## tetragonal MoCr8 (I4/mmm, no. 139)
r2SCAN results
density of states within about 0.2 eV of the Fermi level: 0.612 states/eV per atom

## tetragonal Sc5PtIn4 (P4/mmm, no. 123)
r2SCAN results
density of states within about 0.2 eV of the Fermi level: 0.746 states/eV per atom

## Pd3Zn2O8 (C2/m), (100) surface, 9.4 Å film
HISS results
remark: doubtful: it includes the strain energy of another functional's geometry
surface energy: 0.36 J/m2

## orthorhombic Bi2O2S (Pnnm, no. 58)
HSE06 results
volume: 17.9 Å³/atom

## hexagonal AlTiSiN (P6_3mc, no. 186), (10-10) surface plane, d_slab = 4.9 Å
r2SCAN results
remark: doubtful: a label or description may not fit the structure that was computed
ionization energy: 3.86 eV

## tetragonal TiZnIn2 (P4/mmm, no. 123), point defect Mn_Ti, 12.5% Mn doping
WC results
density of states within about 0.4 eV of the Fermi level: 0.452 states/eV per atom
spin polarisation near the Fermi level: 6.40 %
largest spin moment on one atom: 3.368 μB

## La4Pd2Ag5 (P2/m)
mTASK results
theoretical band gap: 0.00 eV

## rhombohedral ZnInAsSe (R3m, no. 160), (11-20) surface plane, d_slab = 4.2 Å
HSE06 results
theoretical smallest direct gap: 2.646 eV